At the SevenNet-0 (machine-learned potential) level, Mn2PI [Cm] (-2% [100] uniaxial strain) (remark: doubtful) shows a total energy per atom referenced to zero strain of 1.262 meV per atom and an applied uniaxial stress (σ > 0 for tension) of -0.842 GPa.
According to DFT (PBEsol), ZrNbCSi [R3m] has a density of 6.315 g/cm^3, an average distance from each atom to its closest neighbor of 2.340 Å, an a of 3.204 Å, a length of lattice vector c of 19.89 Å and a mean distance d_avg of the 3 nearest atoms from the Zr site of 2.262 Å.
At the DFT (PBEsol) level, ZrSiC2 [P3m1] (+1% biaxial strain in the (0001) plane) shows an a of 3.347 Å, a length of lattice vector c of 10.97 Å, a density of 4.472 g/cm^3, an average distance from each atom to its closest neighbor of 1.982 Å, a shortest Zr–neighbor distance in the first coordination shell of 2.106 Å and a largest Zr–ligand distance in the first coordination shell of 2.247 Å.
According to MACE-MPA-0 (machine-learned potential), WVN2 [P4/mmm] has a formation energy from the elements of -0.5 eV atom⁻¹.
At the HSE06@PBE level, MgCd2S3 [I-4m2] shows a calculated band gap Eg of 2.6 eV.
According to HSEsol, rubidium iodide (RbI) [Pm-3m] (constrained to the CsI lattice) has a calculated direct gap Eg,dir of 4.152 eV. In experiments on unstrained RbI (rocksalt, Fm-3m), the band gap is 6.1 eV.
According to DFT (PBEsol), La2TiGaO6 [P4/mmm] (at 5 GPa) has an a of 3.856 Å, a length of lattice vector c of 7.728 Å, a density of 7.101 g/cm^3, an average distance from each atom to its closest neighbor of 2.079 Å, a shortest Ti–neighbor distance in the first coordination shell of 1.928 Å and a largest Ti–ligand distance in the first coordination shell of 1.952 Å.
According to DFT (PBEsol), PtPdGeSi [P21/m] has an a of 5.618 Å, a lattice parameter b of 3.607 Å, a length of lattice vector c of 6.080 Å, a density of 10.84 g/cm^3, an average distance from each atom to its closest neighbor of 2.446 Å and a β (conventional cell) of 90.01 °.